DFT results

r2SCAN gives a (001) slab of Y₃Ir (Pnma, No. 62) (terminated by Ir over Y) a surface energy of 1.3 J/m2.
r2SCAN+rVV10 predicts that the (10-11) surface of Bi2In2Te5 (P-3m1) (ending in half a plane of Te over Te and Te) has a surface energy of 0.5 J/m2.
r2SCAN gives a (11-20) slab of 4H-zinc monosulfide (P6₃mc, No. 186) (terminated by ZnS over ZnS) a surface energy of 0.5 J/m2.
r2SCAN gives a (021) slab of CrB-type HfAl (terminated by Al over Hf) a surface energy of 2.0 J/m2.